Computed values

Sc3CoIn2 (space group P4/mmm), -1.2% (110) biaxial strain | GGA-PBEsol | lowest q = 0 optical phonon frequency ν_opt (minus sign if imaginary) 74.67 cm^-1